First-principles data

[r2SCAN+rVV10] cubic zinc telluride, Pt-for-Zn substitution (Pt_{Zn}) (remark: this charge state isn't settled): Q_Bader(Pt), q = 0 = -0.34 e
[DFT (r2SCAN)] MgZnO2 (space group Pmc21), interstitial Pt, an ordered alloy (remark: this charge state isn't settled): Q_Bader(Pt), q = +4 = 1.36 e, Q_Bader(Pt), q = +2 = 0.63 e, Q_Bader(Pt), q = +1 = 0.17 e, Q_Bader(Pt), q = 0 = -0.26 e
[DFT (r2SCAN)] rhombohedral barium titanium oxide (space group R3m), Pt in an interstitial position (Pt_{i}): Q_Bader(Pt), q = +5 = 1.38 e, Q_Bader(Pt), q = +4 = 1.16 e, Q_Bader(Pt), q = +3 = 1.00 e, Q_Bader(Pt), q = +2 = 0.77 e